DFT results

r2SCAN predicts that a (001) slab of Ca2Ni7ZnP3 in I-4m2, No. 119 has a surface energy of 1.19 J/m².

r2SCAN gives a (332) slab of Zr4CuSi in P4/mcc, No. 124 a surface energy of 1.89 J/m².

r2SCAN+rVV10 gives a (102) slab of Pb2InI5 in I4/mcm, No. 140 a surface energy of 0.23 J/m².

r2SCAN gives a (210) slab of TiRhAs in Pnma, No. 62 a surface energy of 1.43 J/m².

r2SCAN gives a (0001) slab of LaNi2Si in R-3m, No. 166 (spin-unpolarized) a surface energy of 1.36 J/m².

r2SCAN gives the (20-1) surface of HfZr2Mn8Al in Cm a surface energy of 1.95 J/m².

r2SCAN predicts that a (001) slab of Nb15MoB16 in Cmm2, No. 35 has a surface energy of 3.40 J/m².

r2SCAN predicts that the (010) surface of Ga3SiCN3 in Pm has a surface energy of 2.21 J/m².

r2SCAN gives a (0001) slab of Fe3Pb2 in R-3m, No. 166 a surface energy of 0.60 J/m².

r2SCAN+rVV10 gives a (411) slab of La4Pb3 in I-43d, No. 220 a surface energy of 1.10 J/m².

r2SCAN+rVV10 gives a (131) slab of YScAl in Cmcm, No. 63 (remark: perhaps lowered by a distortion) a surface energy of 1.35 J/m².

r2SCAN predicts that a (02-21) slab of RuSi15N32 in R-3, No. 148 (remark: may be polar) has a surface energy of 2.22 J/m².

r2SCAN gives a (111) slab of YbBr2 in Pbca, No. 61 a surface energy of 0.26 J/m².

r2SCAN predicts that a (001) slab of Zn2Te3O8 in C2/c, No. 15 has a surface energy of 0.37 J/m².

r2SCAN+rVV10 predicts that a (0001) slab of AlTe in P-3m1, No. 164 has a surface energy of 0.11 J/m².

r2SCAN+rVV10 predicts that the (12-1) surface of Cu2InGaTe2Se2 in C2 has a surface energy of 0.52 J/m².

r2SCAN gives a (130) slab of Ba5(BO3)3Cl in C222_1, No. 20 a surface energy of 0.85 J/m².

r2SCAN gives a (100) slab of Hf5Te in C2/m, No. 12 a surface energy of 1.40 J/m².

r2SCAN predicts that a (21-31) slab of PrPt3Cu2 in P6/mmm, No. 191 has a surface energy of 1.64 J/m².

r2SCAN predicts that a (100) slab of Cu2SiTe3 in Cc, No. 9 (remark: may be polar) has a surface energy of 0.40 J/m².

r2SCAN predicts that the (111) surface of B2 AuZn in Pm-3m has a surface energy of 0.95 J/m².

r2SCAN predicts that a (111) slab of YNi2 in Fd-3m, No. 227 (spin-unpolarized) has a surface energy of 1.71 J/m².

r2SCAN gives the (101) surface of CdSnBi2 in I-42d a surface energy of 0.38 J/m².

r2SCAN predicts that the (100) surface of Ti3TaN4 in Pm-3m has a surface energy of 1.52 J/m².